DFT results

- LaTeI [Pnma]: r²SCAN+D4 formation energy per atom -1.8 eV per atom
- CoTe2I4 [P2/c]: r²SCAN+U+rVV10 formation energy per atom -0.1 eV per atom
- SbSiTe3 [R-3]: r²SCAN+rVV10 formation energy per atom -0.1 eV per atom
- Ni(OH)3·H2O [C2]: r²SCAN+U+rVV10 formation energy per atom -1.0 eV per atom
- Ag3AsSe4 [I-43m]: r2SCAN formation energy per atom 0.0 eV per atom
- PtCs6I2 [Fm-3m]: PBE formation energy per atom -0.6 eV per atom
- Ca2BeCrN4 [I-4]: r2SCAN formation energy per atom -1.0 eV per atom
- YbNi3Si2 [P6/mmm]: PBE formation energy per atom -0.6 eV per atom
- S2Br2Cl2O3 [P-1]: r²SCAN+D4 formation energy per atom -0.6 eV per atom
- LuRu4B4 [P42/nmc]: PBE formation energy per atom -0.4 eV per atom
- HoV2B6 [P6/mmm]: PBE formation energy per atom -0.7 eV per atom
- AlF3 [R32]: r2SCAN formation energy per atom -3.7 eV per atom [measured: formation enthalpy -1510.4 kJ/mol (D0_14 type, 298 K)]
- low-cristobalite AlPO4 [C2221]: r2SCAN formation energy per atom -2.9 eV per atom [measured: AlPO4 (hexagonal, P3121): formation enthalpy -1734 kJ/mol (298.15 K)]
- Pt2TaLi [C2/m]: r2SCAN formation energy per atom -0.6 eV per atom
- TaTiFeO6 [P-42_1m]: PBE formation energy per atom -2.4 eV per atom
- AlFe2Sr3O8 [Pmmm]: r2SCAN formation energy per atom -2.6 eV per atom
- GaLa3SbN3 [P6_3/m], no spin: r²SCAN+rVV10 formation energy per atom -1.2 eV per atom
- K3BO3 [Cmcm]: PBE formation energy per atom -1.9 eV per atom
- ordered AuBr0.5Cl0.5 [Cmm2]: r²SCAN+rVV10 formation energy per atom -0.2 eV per atom
- Be2CaB2O6 [P1]: r2SCAN formation energy per atom -2.9 eV per atom
- CoLiF4 [Pnc2]: PBE+U formation energy per atom -2.5 eV per atom
- Os6GaB3 [P-6m2]: r2SCAN formation energy per atom -0.1 eV per atom
- WY6O12 [R-3]: PBE formation energy per atom -3.3 eV per atom [measured: formation enthalpy -6694 kJ/mol]
- Fe2Mn2Se5 [P1]: r2SCAN formation energy per atom -0.6 eV per atom